Calculated properties

crystal; space group; case; theory; remark; result
SbBO3; P-1; sheet, 4 layers; HSE06+D3(BJ); -; ionization energy 6.5 eV
MgY3Pd2CuAl2; Amm2; -; DFT (PBEsol); -; volume 20 Å³/atom
orthorhombic BaSr3Pt8Ge2Sb6; Fmm2; -; SevenNet-l3i5 (machine-learned potential); -; highest zone-centre vibration of the computed cell 181.4 cm⁻¹
Hf4GaAsN2; P-6m2; -; DFT (LDA); doubtful: it includes the strain energy of another functional's geometry; energy of formation -1.5 eV/atom
monoclinic BiIn3S6; P21/m; -; hybrid DFT (HSE06); -; calculated band gap 2.4 eV
tetragonal Sc5Se4S; I4/m; -; r²SCAN+SOC; -; volume 20 Å³/atom
dreyerite (BiVO4); -; Al_V defect, 1 in 6; hybrid DFT (HSE06); -; "calculated widest gap near the Fermi level 3.187 eV; calculated gap between filled and empty levels 0.000 eV"
orthorhombic Bi3Sb5O4S8; Imm2; -; rev-vdW-DF2; -; volume 21 Å³/atom
Ba2SrAg2; P4/mbm; neutral Ag vacancy, 30-atom cell, from the pure elements; BEEF-vdW; doubtful: it includes the strain energy of another functional's geometry; defect formation energy 0.9 eV
sinoite (Si2N2O); -; -; sX-LDA; -; "calculated widest gap near the Fermi level 6.025 eV; calculated gap between filled and empty levels 6.025 eV"
Mo4S4Se3Te; Cm; -; GFN1-xTB (tight binding); doubtful: it relaxed to a cell whose proportions differ from the given one's by over 8%; "calculated widest gap near the Fermi level 0.811 eV; calculated gap between filled and empty levels 0.811 eV"
rhombohedral Ni3Ge2(0001) surface; R-3m; 6.1 Å film; DFT (LDA); -; work function 4.8 eV
cubic Mg2Rh6C(111) surface; Fm-3m; 18.1 Å film; DFT (PBEsol); -; surface energy 2.1 J/m2
Sn2TiO4; P42/mbc; Au substituting for Sn, 1 in 8; DFT (r2SCAN); -; "lattice constant c 5.948 Å; mean distance from the doped site to its 3 nearest neighbours 2.531 Å; change in volume per atom -2.633 %"
CuIrS2; C2/m; -; hybrid DFT (HSE06); -; calculated band gap 1.4 eV
ThSi2-type YSi2; I41/amd; Bi_Si defect, 1 in 20; DFT (PBEsol); -; density of states within about 0.4 eV of the Fermi level 0.400 states/eV per atom